Calculated properties

Crystal & Symmetry & Functional & Energy relative to the composition-weighted average of YInSe$_2$ and LaInSe$_2$ in their R-3m forms [meV atom⁻¹] \\
\hline
monoclinic In$_3$LaSe$_6$Y$_2$ & C2/m, No. 12 & hybrid DFT (HSE06) & 4.719 \\